Calculated properties

| Formula | Case | Theory | Mean length of the Pb atom's bonds to the host (in the sixth atomic layer) [Å] | Mean length of the Pb atom's bonds to the host (in the ninth atomic layer) [Å] |
|---|---|---|---|---|
| hydrogen-terminated Ge(001)-2×1 surface | neutral Pb atom on Ge's site, 1.28 nm² simulation cell | r²SCAN+rVV10 | 2.63 | 2.63 |